r²SCAN predicts that Na2SeO4 (Fddd) has a mean Bader charge (Na) of 0.90 e, a mean Bader charge (Se) of 2.96 e and a mean Bader charge (O) of -1.19 e.
r²SCAN predicts that AgO5PSn (C2/c) has a mean Bader charge (Ag) of 0.73 e, a mean Bader charge (Sn) of 2.69 e, a mean Bader charge (P) of 3.88 e and a mean Bader charge (O) of -1.46 e.
r2SCAN+rVV10 gives AgB2Br8K (R-3) a mean Bader charge (K) of 0.88 e, a mean Bader charge (Ag) of 0.56 e, a mean Bader charge (B) of 1.50 e and a mean Bader charge (Br) of -0.56 e.
r²SCAN predicts that Pd3Pt3Sn2 (Pmmm) has a mean Bader charge (Pd) of -0.18 e, a mean Bader charge (Pt) of -0.54 e and a mean Bader charge (Sn) of 1.07 e.
r2SCAN+U gives Bi3LaMn8O20 (Pm) a mean Bader charge (La) of 2.21 e, a mean Bader charge (Bi) of 2.04 e, a mean Bader charge (Mn) of 1.91 e and a mean Bader charge (O) of -1.18 e.
r²SCAN predicts that Ru4ZnZr3 (R-3m) has a mean Bader charge (Zr) of 1.55 e, a mean Bader charge (Ru) of -1.20 e and a mean Bader charge (Zn) of 0.14 e.
r²SCAN gives Co9La2Zr (R-3m) a mean Bader charge (La) of 1.07 e, a mean Bader charge (Zr) of 1.64 e and a mean Bader charge (Co) of -0.42 e.
r²SCAN predicts that Ca2PdSi3 (P6/mmm) has a mean Bader charge (Ca) of 1.42 e, a mean Bader charge (Pd) of -1.15 e and a mean Bader charge (Si) of -0.56 e.
r²SCAN gives Ge2Pt7Y (I4/mmm) a mean Bader charge (Y) of 1.82 e, a mean Bader charge (Pt) of -0.50 e and a mean Bader charge (Ge) of 0.85 e.
r2SCAN+rVV10 predicts that AlTe (aluminium monotelluride) (C2/m) has a mean Bader charge (Te) of -1.35 e.
r²SCAN gives CrRh2S4 (P4_122) a mean Bader charge (Cr) of 1.35 e, a mean Bader charge (Rh) of 0.51 e and a mean Bader charge (S) of -0.59 e.
r²SCAN gives CoMoTa (Ima2) a mean Bader charge (Ta) of 0.92 e, a mean Bader charge (Mo) of 0.11 e and a mean Bader charge (Co) of -1.03 e.
r²SCAN gives NaYbAsS4 (Ama2) a mean Bader charge (Na) of 0.87 e, a mean Bader charge (Yb) of 1.64 e, a mean Bader charge (As) of 1.11 e and a mean Bader charge (S) of -0.91 e.
r2SCAN+U+rVV10 gives rokühnite (FeCl2·2H2O) a mean Bader charge (Fe) of 1.46 e, a mean Bader charge (O) of -1.26 e, a mean Bader charge (H) of 0.63 e and a mean Bader charge (Cl) of -0.72 e.
r²SCAN gives Hf3VFe4 (P4/mmm) a mean Bader charge (Hf) of 1.25 e, a mean Bader charge (V) of 0.78 e and a mean Bader charge (Fe) of -1.14 e.
r²SCAN gives HfCoPdAl (F-43m) a mean Bader charge (Hf) of 1.60 e, a mean Bader charge (Co) of -0.93 e, a mean Bader charge (Pd) of -1.91 e and a mean Bader charge (Al) of 1.23 e.
r²SCAN predicts that AgAl5PtSr (Imm2) has a mean Bader charge (Sr) of 1.37 e, a mean Bader charge (Pt) of -4.18 e, a mean Bader charge (Ag) of -2.59 e and a mean Bader charge (Al) of 1.08 e.
r²SCAN gives As26Ga27N (F-43m) a mean Bader charge (Ga) of 0.79 e, a mean Bader charge (As) of -0.77 e and a mean Bader charge (N) of -1.48 e.
r²SCAN predicts that Sr2Pd4InSb3 (P-4m2) has a mean Bader charge (Sr) of 1.43 e, a mean Bader charge (Pd) of -0.71 e, a mean Bader charge (In) of 0.36 e and a mean Bader charge (Sb) of -0.12 e.
r2SCAN+rVV10 predicts that AgSe2Sn2Te (Cmc2_1) has a mean Bader charge (Ag) of 0.24 e, a mean Bader charge (Sn) of 0.87 e, a mean Bader charge (Te) of -0.48 e and a mean Bader charge (Se) of -0.75 e.
r²SCAN predicts that C3SbZr4 (P6_3/mmc) has a mean Bader charge (Zr) of 1.82 e, a mean Bader charge (C) of -2.09 e and a mean Bader charge (Sb) of -1.03 e.
r²SCAN gives CuFe8Nb3 (R3m) a mean Bader charge (Nb) of 0.96 e, a mean Bader charge (Fe) of -0.33 e and a mean Bader charge (Cu) of -0.22 e.
r²SCAN predicts that Ba3N6Th2U (C2/m) has a mean Bader charge (Ba) of 1.20 e, a mean Bader charge (Th) of 2.31 e, a mean Bader charge (U) of 2.33 e and a mean Bader charge (N) of -1.76 e.
r²SCAN gives Ta2Te (C2/m) a mean Bader charge (Ta) of 0.43 e and a mean Bader charge (Te) of -0.86 e.
r²SCAN predicts that GaLaSr (Pnma) has a mean Bader charge (Sr) of 1.19 e, a mean Bader charge (La) of 1.04 e and a mean Bader charge (Ga) of -2.23 e.
r²SCAN gives AuBa (Fm-3m) a mean Bader charge (Ba) of 1.26 e and a mean Bader charge (Au) of -1.26 e.
r²SCAN gives Ge4Mn3Y2 (Cmce) a mean Bader charge (Y) of 1.64 e, a mean Bader charge (Mn) of 0.44 e and a mean Bader charge (Ge) of -1.15 e.
r2SCAN+U gives KMnAs2O7 (P-1) a mean Bader charge (K) of 0.90 e, a mean Bader charge (Mn) of 1.95 e, a mean Bader charge (As) of 2.81 e and a mean Bader charge (O) of -1.21 e.
r²SCAN predicts that AlFe2Zr2 (Cmmm) has a mean Bader charge (Zr) of 1.26 e, a mean Bader charge (Fe) of -1.09 e and a mean Bader charge (Al) of -0.34 e.
r²SCAN predicts that Co8Zn (I4/mmm) has a mean Bader charge (Co) of -0.01 e and a mean Bader charge (Zn) of 0.11 e.
r2SCAN+U gives Mo3O4(PO4)3 (P-1) a mean Bader charge (Mo) of 2.85 e, a mean Bader charge (P) of 3.90 e and a mean Bader charge (O) of -1.27 e.
r²SCAN gives Cd2P2Sr (P-3m1) a mean Bader charge (Sr) of 1.46 e, a mean Bader charge (Cd) of 0.56 e and a mean Bader charge (P) of -1.29 e.